Calculated properties

a-SiO2 slab with 4.1 surface OH per nm², tris(tert-butoxy)(hydroxy)silane adsorbed on a full inhibitor layer of (dimethylamino)trimethylsilane (bound by SiMe3(NMe2) + H* → SiC3H9* + C2H7N; 2.8 per nm²), less one molecule per cell,, 1.45 nm² supercell by transition-state theory on HSE06-D3(BJ)//r2SCAN+rVV10 (remark: not checked against measurements; one patch of a glass that a learned potential made; the slab has a lower form; with estimated vibrations) => Arrhenius E_des for intact molecular desorption at 250 °C 0.89 eV, log10 k_des (k_des in s⁻¹) for desorption of the intact molecule at 150 °C 9.0, log10 k_des (k_des in s⁻¹) for desorption of the intact molecule at 250 °C 11.1, log10 k_des (k_des in s⁻¹) for desorption of the intact molecule at 350 °C 12.4
bare Ru(0001), HfCl4 adsorbed on a full inhibitor layer of acetone (bound by acetone → C3H5O* + ½ H2; 4.4 per nm²), 1.57 nm² cell by transition-state theory on rev-vdW-DF2//r2SCAN+rVV10 (remark: not checked against measurements; it binds more strongly between the inhibitors; rates may be too high at low temperature; the inhibitors move aside, over an unknown barrier; with estimated vibrations) => Arrhenius E_des for intact molecular desorption at 250 °C 0.49 eV, log10 k_des (k_des in s⁻¹) for desorption of the intact molecule at 150 °C 11.8, log10 k_des (k_des in s⁻¹) for desorption of the intact molecule at 250 °C 12.9
pristine TiN(100), bis(ethylcyclopentadienyl)ruthenium adsorbed on a full inhibitor layer of butanoic acid (bound by nPrCOOH → C4H7O2* + ½ H2; 5.6 per nm²), less one molecule per cell,, 1.78 nm² supercell by transition-state theory on r2SCAN+rVV10 (remark: not checked against measurements; with estimated vibrations) => Arrhenius E_des for intact molecular desorption at 250 °C 0.64 eV, log₁₀ of the Arrhenius prefactor for desorption of the intact molecule, in s⁻¹, at 250 °C 18.2, log10 k_des (k_des in s⁻¹) for desorption of the intact molecule at 150 °C 10.6, log10 k_des (k_des in s⁻¹) for desorption of the intact molecule at 250 °C 12.1, log10 k_des (k_des in s⁻¹) for desorption of the intact molecule at 350 °C 13.1
clean tungsten (110) surface, bis(cyclopentadienyl)dihydridomolybdenum adsorbed on a full inhibitor layer of butanethiol (bound by BuSH → C4H9S* + ½ H2; 6.1 per nm²), less one molecule per cell,, 1.48 nm² supercell by transition-state theory on r2SCAN+rVV10 (remark: not checked against measurements; the reference layer relaxed to a lower form; with estimated vibrations) => Arrhenius E_des for intact molecular desorption at 250 °C 0.46 eV, log₁₀ of the Arrhenius prefactor for desorption of the intact molecule, in s⁻¹, at 250 °C 17.0, log10 k_des (k_des in s⁻¹) for desorption of the intact molecule at 150 °C 11.6, log10 k_des (k_des in s⁻¹) for desorption of the intact molecule at 250 °C 12.6
clean copper (100) surface, bis(ethylcyclopentadienyl)ruthenium adsorbed on a full inhibitor layer of aniline (bound by aniline → C6H6N* + ½ H2; 3.9 per nm²), 1.01 nm² supercell by transition-state theory on r2SCAN+rVV10 (remark: not checked against measurements; crowded by its periodic images; with estimated vibrations) => Arrhenius E_des for intact molecular desorption at 250 °C 0.74 eV, log₁₀ of the Arrhenius prefactor for desorption of the intact molecule, in s⁻¹, at 250 °C 18.2, log10 k_des (k_des in s⁻¹) for desorption of the intact molecule at 150 °C 9.4, log10 k_des (k_des in s⁻¹) for desorption of the intact molecule at 250 °C 11.1, log10 k_des (k_des in s⁻¹) for desorption of the intact molecule at 350 °C 12.3
HfO2 (amorphous, bare surface), HfCl4 adsorbed on a full inhibitor layer of aniline (bound by aniline → C6H6N* + H*; 1.7 per nm²), less one molecule per cell,, 1.19 nm² supercell by transition-state theory on ωB97M-V//r2SCAN+rVV10 (remark: not checked against measurements; one patch of a glass that a learned potential made; the reference layer relaxed to a lower form; with estimated vibrations) => Arrhenius E_des for intact molecular desorption at 250 °C 3.31 eV, log10 k_des (k_des in s⁻¹) for desorption of the intact molecule at 150 °C -22.3, log10 k_des (k_des in s⁻¹) for desorption of the intact molecule at 250 °C -14.8, log10 k_des (k_des in s⁻¹) for desorption of the intact molecule at 350 °C -9.7
bare cubic TaN(100), distorted, acetylacetone (enol) adsorbed, 1.54 nm² cell by transition-state theory on optB88-vdW//r2SCAN+rVV10 (remark: not checked against measurements; a structure isn't fully relaxed; its electronic state is in doubt; the ideal slab's distortion is peculiar to this cell) => Arrhenius E_des for intact molecular desorption at 250 °C 3.09 eV, log10 k_des (k_des in s⁻¹) for desorption of the intact molecule at 150 °C -16.7, log10 k_des (k_des in s⁻¹) for desorption of the intact molecule at 250 °C -9.6, log10 k_des (k_des in s⁻¹) for desorption of the intact molecule at 350 °C -4.8, log10 k_des (k_des in s⁻¹) for desorption of the intact molecule at 450 °C -1.4
bare NiAl(110), methoxo(methyl)bis(methylcyclopentadienyl)hafnium adsorbed, 0.92 nm² cell by transition-state theory on rev-vdW-DF2//r2SCAN+rVV10 (remark: not checked against measurements) => Arrhenius E_des for intact molecular desorption at 250 °C 0.96 eV, log10 k_des (k_des in s⁻¹) for desorption of the intact molecule at 150 °C 8.5, log10 k_des (k_des in s⁻¹) for desorption of the intact molecule at 250 °C 10.7, log10 k_des (k_des in s⁻¹) for desorption of the intact molecule at 350 °C 12.1, log10 k_des (k_des in s⁻¹) for desorption of the intact molecule at 450 °C 13.2
amorphous Ta2O5 with 4.7 OH per nm², carrying the product of O-H* + RuCp2 → O-Ru(C5H5)* + CpH, H2 adsorbed, 1.27 nm² cell by transition-state theory on optB88-vdW//r2SCAN+rVV10 (remark: not checked against measurements; a bond of the adsorbed molecule is much longer than in the gas; one patch of a glass that a learned potential made; the reference surface relaxed to a lower form; the slab has a lower form) => Arrhenius E_des for intact molecular desorption at 250 °C 0.28 eV, log10 k_des (k_des in s⁻¹) for desorption of the intact molecule at 150 °C 12.1, log10 k_des (k_des in s⁻¹) for desorption of the intact molecule at 250 °C 12.8
a-Al2O3 slab with 7.2 surface OH per nm², Mo(CO)6 adsorbed on a full inhibitor layer of octylphosphonic acid (bound by OctPO3H2 → OctPO3H2*; 4.5 per nm²), 1.11 nm² supercell by transition-state theory on HSE06-D3(BJ)//r2SCAN+rVV10 (remark: not checked against measurements; one patch of a glass that a learned potential made; the reference layer relaxed to a lower form; the slab has a lower form; with estimated vibrations) => Arrhenius E_des for intact molecular desorption at 250 °C 0.43 eV, log10 k_des (k_des in s⁻¹) for desorption of the intact molecule at 150 °C 11.3, log10 k_des (k_des in s⁻¹) for desorption of the intact molecule at 250 °C 12.3, log10 k_des (k_des in s⁻¹) for desorption of the intact molecule at 350 °C 13.0